Formula & System & Theory & Remark & Result \\
\hline
single Br-for-Si substitution 2.3 Å deep in the Mo/Si-terminated (110) slab of tetragonal MoSi₂ & - & RPBE on rescaled rev-vdW-DF2 geometries & the same calculation in rev-vdW-DF2 missed its lab check on pure metals & substitution energy (Br taken from gaseous HBr minus ½ H2, Si returned to solid Si) 4.41 eV; segregation energy (from the like site 4.5 Å deep, negative if this site is favored) -0.26 eV \\
Sc in place of one Ru atom 1.3 Å below the Al-terminated RuAl(100) surface & - & r2SCAN+rVV10 on rescaled rev-vdW-DF2 geometries & the same calculation in rev-vdW-DF2 missed its lab check on pure metals & substitution energy (Sc taken from solid Sc, Ru returned to solid Ru) 1.17 eV; segregation energy (from the like site 4.3 Å deep, negative if this site is favored) 0.87 eV \\
As in place of one Si atom 5.1 Å below the Si-terminated PtSi(011) surface & axes b < a < c & BEEF-vdW on rescaled rev-vdW-DF2 geometries & the same calculation in rev-vdW-DF2 missed its lab check on pure metals & substitution energy (As taken from gaseous AsH3 minus 3/2 H2, Si returned to solid Si) 0.39 eV \\
single substitutional B impurity in the surface plane of Rh(110) & B relaxes off the site & BEEF-vdW on rescaled rev-vdW-DF2 geometries & the same calculation in rev-vdW-DF2 missed its lab check on pure metals & substitution energy (B taken from gaseous BH3 minus 3/2 H2, Rh returned to solid Rh) -1.21 eV; segregation energy (from the like site 5.2 Å deep, negative if this site is favored) -1.26 eV \\
substitutional Cl impurity at a lattice site 2.1 Å beneath the (110) surface of Mo & - & RPBE on rescaled rev-vdW-DF2 geometries & the same calculation in rev-vdW-DF2 missed its lab check on pure metals & substitution energy (Cl taken from gaseous HCl minus ½ H2, Mo returned to solid Mo) 4.29 eV; segregation energy (from the like site 4.4 Å deep, negative if this site is favored) 0.05 eV \\
P_Al in Al₃Ti(110) (Al termination, depth 1.1 Å) & - & rev-vdW-DF2 & this method missed its lab check on pure metals & substitution energy (P taken from gaseous PH3 minus 3/2 H2, Al returned to solid Al) -0.83 eV; segregation energy (from the like site 4.0 Å deep, negative if this site is favored) 0.22 eV \\
Co/Si-terminated (110) face of CoSi₂ with one oxygen atom substituted at a top-layer cobalt site & O relaxes off the site & rev-vdW-DF2 & this method missed its lab check on pure metals & substitution energy (O taken from gaseous H2O minus H2, Co returned to ferromagnetic solid Co) 0.18 eV; segregation energy (from the like site 3.8 Å deep, negative if this site is favored) -1.61 eV \\
Cu_Si in NbSi₂(101̄2) (Si termination, depth 1.9 Å) & - & BEEF-vdW on rescaled rev-vdW-DF2 geometries & the same calculation in rev-vdW-DF2 missed its lab check on pure metals & substitution energy (Cu taken from solid Cu, Si returned to solid Si) 1.57 eV; segregation energy (from the like site 4.1 Å deep, negative if this site is favored) 0.02 eV \\
substitutional Ga at a top-layer Si site of the Si-terminated NiSi₂(111) surface & - & r2SCAN+rVV10 on rescaled rev-vdW-DF2 geometries & the same calculation in rev-vdW-DF2 missed its lab check on pure metals & substitution energy (Ga taken from gaseous GaH3 minus 3/2 H2, Si returned to solid Si) -1.79 eV; segregation energy (from the like site 4.6 Å deep, negative if this site is favored) 0.07 eV \\
F_Sc defect 4.9 Å beneath the Al/Sc-terminated (111) surface of Al₃Sc & F relaxes off the site & r2SCAN+rVV10 on rescaled rev-vdW-DF2 geometries & the same calculation in rev-vdW-DF2 missed its lab check on pure metals & substitution energy (F taken from gaseous HF minus ½ H2, Sc returned to solid Sc) 2.51 eV \\
Rh substituting for one Ni atom at a depth of 0.3 Å in Ni/Si-terminated NiSi(111) & axes b < a < c & r2SCAN+rVV10 on rescaled rev-vdW-DF2 geometries & the same calculation in rev-vdW-DF2 missed its lab check on pure metals & substitution energy (Rh taken from solid Rh, Ni returned to ferromagnetic solid Ni) -0.74 eV; segregation energy (from the like site 4.0 Å deep, negative if this site is favored) -0.21 eV \\
single substitutional Sb impurity in the surface plane of Ir(100) & - & r2SCAN+rVV10 on rescaled rev-vdW-DF2 geometries & the same calculation in rev-vdW-DF2 missed its lab check on pure metals; the real surface reconstructs, unlike this one & substitution energy (Sb taken from gaseous SbH3 minus 3/2 H2, Ir returned to solid Ir) -3.19 eV; segregation energy (from the like site 3.8 Å deep, negative if this site is favored) -3.02 eV \\
single substitutional In impurity in the surface plane of Cu(111) & - & BEEF-vdW on rescaled rev-vdW-DF2 geometries & the same calculation in rev-vdW-DF2 missed its lab check on pure metals & substitution energy (In taken from gaseous InH3 minus 3/2 H2, Cu returned to solid Cu) -2.61 eV; segregation energy (from the like site 4.1 Å deep, negative if this site is favored) -1.01 eV \\
S substituting for one Co atom at a depth of 0.9 Å in Co/Si-terminated CoSi(100) & S relaxes off the site & RPBE on rescaled rev-vdW-DF2 geometries & the same calculation in rev-vdW-DF2 missed its lab check on pure metals; the clean slab may be magnetic; metastable, as the impurity lies lower away from the site & substitution energy (S taken from gaseous H2S minus H2, Co returned to ferromagnetic solid Co) 0.62 eV \\
substitutional N impurity at a lattice site 4.6 Å beneath the (110) surface of Nb & N relaxes off the site & BEEF-vdW on rescaled rev-vdW-DF2 geometries & the same calculation in rev-vdW-DF2 missed its lab check on pure metals & substitution energy (N taken from gaseous NH3 minus 3/2 H2, Nb returned to solid Nb) 1.01 eV \\
Ru_Si in TaSi₂(101̄2) (Si termination, depth 4.2 Å) & - & r2SCAN+rVV10 on rescaled rev-vdW-DF2 geometries & the same calculation in rev-vdW-DF2 missed its lab check on pure metals & substitution energy (Ru taken from solid Ru, Si returned to solid Si) 1.76 eV \\
single substitutional As impurity in the surface plane of Ru(101̄0) & - & RPBE on rescaled rev-vdW-DF2 geometries & the same calculation in rev-vdW-DF2 missed its lab check on pure metals & substitution energy (As taken from gaseous AsH3 minus 3/2 H2, Ru returned to solid Ru) -2.05 eV; segregation energy (from the like site 4.6 Å deep, negative if this site is favored) -2.57 eV \\
Ti in place of one Si atom 2.7 Å below the Si-terminated IrSi(011) surface & axes b < a < c & BEEF-vdW on rescaled rev-vdW-DF2 geometries & the same calculation in rev-vdW-DF2 missed its lab check on pure metals & substitution energy (Ti taken from solid Ti, Si returned to solid Si) -0.09 eV \\
one P atom filling a single W vacancy 5.1 Å beneath the Si-terminated (112) facet of tetragonal-phase WSi₂ & - & RPBE on rescaled rev-vdW-DF2 geometries & the same calculation in rev-vdW-DF2 missed its lab check on pure metals & substitution energy (P taken from gaseous PH3 minus 3/2 H2, W returned to solid W) 4.05 eV \\
Nb in place of one Ti atom 1.0 Å below the Si-terminated C54-TiSi2(111) surface & axes a < b < c & RPBE on rescaled rev-vdW-DF2 geometries & the same calculation in rev-vdW-DF2 missed its lab check on pure metals; the clean surface is partly reconstructed & substitution energy (Nb taken from solid Nb, Ti returned to solid Ti) 0.15 eV \\
O in place of one Ta atom 3.7 Å below the N-terminated ε-TaN(10-11) surface & O relaxes off the site & rev-vdW-DF2 & this method missed its lab check on pure metals; metastable, as a structure with a displaced host atom lies over 1 eV lower & substitution energy (O taken from gaseous H2O minus H2, Ta returned to solid Ta) 3.78 eV \\
substitutional Ga impurity at a lattice site 3.9 Å beneath the (100) surface of Pd & - & rev-vdW-DF2 & this method missed its lab check on pure metals & substitution energy (Ga taken from gaseous GaH3 minus 3/2 H2, Pd returned to solid Pd) -3.59 eV \\
substitutional Sb at the Si site 4.2 Å below the Si-terminated (011) surface of MnP-type RhSi & axes b < a < c & BEEF-vdW on rescaled rev-vdW-DF2 geometries & the same calculation in rev-vdW-DF2 missed its lab check on pure metals & substitution energy (Sb taken from gaseous SbH3 minus 3/2 H2, Si returned to solid Si) 0.06 eV \\
Al/Ni-terminated (110) face of NiAl with one antimony atom substituted at a top-layer aluminum site & - & r2SCAN+rVV10 on rescaled rev-vdW-DF2 geometries & the same calculation in rev-vdW-DF2 missed its lab check on pure metals & substitution energy (Sb taken from gaseous SbH3 minus 3/2 H2, Al returned to solid Al) -1.40 eV; segregation energy (from the like site 4.2 Å deep, negative if this site is favored) -2.22 eV \\